Computed values

compound & symmetry & method & ε$_{2}$^inter(3 eV) & ε$_{2}$^inter(5 eV) \\
\hline
Rh-Zn compound Rh$_{3}$Zn$_{7}$ & C2/m & DFT-r2SCAN & 9.5 & 8.4 \\